Computed values

At the r2SCAN+rVV10 level, Cr2(NH3)6(NH2)3I3 (space group P63/mmc) shows a maximum integrated spin magnetization within an atomic sphere of 2.41 μB and an altermagnetic stabilisation energy, min E$_{other}$ − min E$_{AM}$ of 0.0 meV per magnetic atom.